Calculated properties

Calculations on the (100) surface plane of Al2 Ge1 Mg1 N4 (Pmn21) with r²SCAN yield a surface formation energy of 2.20 J/m2. With r²SCAN, we obtain for the (100) surface of K8BaMg16Ga6F48 (Fm-3m) a surface formation energy of 0.49 J/m2. Calculations on the (10-1) surface plane of ordered CsBr0.5Cl2.5 (P21/m) with r2SCAN+rVV10 yield a surface formation energy of 0.21 J/m2. Calculations on the (105) surface plane of B2 Ge1 Mo4 V1 (I4/mcm) with r²SCAN yield a surface formation energy of 2.90 J/m2. With r²SCAN, we obtain for the (21-31) surface of Ca2Pd3Zn (R-3m) a surface formation energy of 1.12 J/m2. Calculations on the (11-20) surface of AgCdTiNbO6 (R3) with r²SCAN yield a surface formation energy of 1.05 J/m2. With r²SCAN, we obtain for the (100) surface of YGeO2(AsO4) (P21/m) a surface formation energy of 0.81 J/m2. With r²SCAN, we obtain for the (11-2) surface plane of Cu5 Hg1 Se4 Sn2 Te4 (P2) a surface formation energy of 0.37 J/m2. Calculations on the (100) surface plane of lithium silver bismuth antimonide Li4Ag2BiSb (P-4m2) with r2SCAN+rVV10 yield a surface formation energy of 0.62 J/m2. Calculations on the (21-31) surface plane of cesium titanium molybdenum oxide Cs2TiMo3O12 (P321) with r²SCAN yield a surface formation energy of 0.26 J/m2. Calculations on the (111) surface plane of Ag2 Au1 Ge5 P6 (I-42m) with r2SCAN+rVV10 (remark: may be polar) yield a surface formation energy of 1.05 J/m2. Calculations on the (101) surface plane of manganese indium tin sulfide Mn8InSn3S16 (Pmmm) with r²SCAN yield a surface formation energy of 0.39 J/m2. Calculations on the (112) surface plane of CuAu-type MgIn with r2SCAN+rVV10 yield a surface formation energy of 0.76 J/m2. Calculations on the (111) surface plane of calcium orthostannate (Pbam) with r²SCAN yield a surface formation energy of 1.13 J/m2. Calculations on the (21-30) surface plane of 4H-germanium (P63/mmc) with r²SCAN yield a surface formation energy of 1.18 J/m2. When Ge (Fd-3m) is measured, the surface energy is 1.06 J/m² ({111} implied). Calculations on the (111) surface plane of Cs2 S1 Te2 (Cc) with r2SCAN+rVV10 yield a surface formation energy of 0.25 J/m2. Calculations on the (21-30) surface plane of potassium tantalum selenide KTaSe3 (P63/mmc) with r2SCAN+rVV10 yield a surface formation energy of 0.24 J/m2. With r²SCAN, we obtain for the (010) surface of Cs3GaO3 (P21/c) a surface formation energy of 0.28 J/m2. Calculations on the (312) surface plane of Mn5Sn7 intermetallic (I4mm) with r²SCAN yield a surface formation energy of 0.76 J/m2. Calculations on the (111) surface plane of TaMn intermetallic (Pm-3m) (no spin) with PBEsol yield a surface formation energy of 3.67 J/m2. With r2SCAN+rVV10, we obtain for the (010) surface plane of lithium gallium silicide LiGa6Si (Imm2) a surface formation energy of 0.82 J/m2. Calculations on the (100) surface plane of ordered ZnSb0.5As0.5 (P212121) with r2SCAN+rVV10 yield a surface formation energy of 0.63 J/m2. With r2SCAN+rVV10, we obtain for the (01-14) surface plane of MoTc intermetallic (P-3m1) a surface formation energy of 3.32 J/m2. Calculations on the (010) surface plane of lanthanum lutetium telluride LaLu3Te6 (C2/m) with r²SCAN yield a surface formation energy of 0.40 J/m2.